Simulation summary

Task: estimate the r²SCAN result for NbGdCaBaO6 (P222).
Answer: density 6.02 g/cm³, energy above competing phases 59 meV/atom and cohesive energy 6.47 eV/atom

Q: What does r²SCAN give for rutile magnesium difluoride (nonmagnetic calculation)?
A: The density is 3.18 g/cm³ and the cohesive energy is 4.99 eV/atom.
Experiment gives MgF2 (P42/mnm) a cohesive energy of 4.91 eV per atom (heats of formation). Experiment gives MgF2 (sellaite, P42/mnm) a density of 3.18 g/cm³.